orthorhombic rubidium platinum telluride Rb<sub>2</sub>PtTe<sub>2</sub> (Immm) by the study of doping limits (r2SCAN+rVV10, against HSE06's band edges) => p-type pinning energy relative to the VBM -0.92 eV, n-type Fermi-level limit below E<sub>C</sub> -0.11 eV
cubic In<sub>6</sub>RuSi<sub>2</sub>O<sub>8</sub> (Fm-3m) by DFT-r2SCAN => bulk modulus K 117 GPa